RhCr8 (space group I4/mmm, no. 139) was studied in PBEsol+DMFT at 600 K with a fixed double counting, where its magnetic-ion share of the DMFT DOS at the gap edge where that share is smaller (0 if gapless or if a wide band sets the gap) equals 0.00 %.

Within r2SCAN, MoHoB4 (space group Pbam, no. 55) is found to have a formation energy from the elements of -0.70 eV/atom.

ZnEuGe (space group P6_3/mmc, no. 194) was studied in r2SCAN, where its average volume per atom equals 22.7 Å3/atom.

Cu3Ni2La3 (space group P-62m, no. 189) was studied in r2SCAN, where its formation energy from the elements equals -0.17 eV/atom.

Ca2O2Cl2 (space group C2/m, no. 12) was studied in HSE06, where its calculated band gap equals 5.05 eV.

MnMgGe (space group P4/nmm, no. 129) was studied in r²SCAN+DMFT at 600 K with a fixed double counting, where its magnetic-ion share of the DMFT DOS at the gap edge where that share is smaller (0 if gapless or if a wide band sets the gap) equals 0.00 %.

rock-salt GeTe was studied in r²SCAN+rVV10, where its net spin moment equals 0.00 μB/atom.

Within r2SCAN, AlFeNaH6 (space group F-43m, no. 216) is found to have a maximum mass loss as H2 of 5.41 %.

Within r2SCAN, Sc2NCl (space group R-3m) is found to have a density ρ of 3.87 g/cm^3, a formation energy with respect to competing phases of 120 meV atom⁻¹, a cohesion energy of 5.38 eV/atom and a density of states at the Fermi energy of 0.37 per eV per atom.

Within r2SCAN, a (213)-oriented Pt2NiTa surface (space group I4/mmm, no. 139) (spin-restricted) is found to have a surface energy of 2.61 J/m^2.

SrCaO4 (space group C2, no. 5) was studied in r2SCAN, where its shear modulus equals 39.2 GPa and its modulus of elasticity equals 102 GPa.

Within r2SCAN, Ti3Nb13 (space group Amm2) is found to have a net spin moment of 0.00 μB/atom.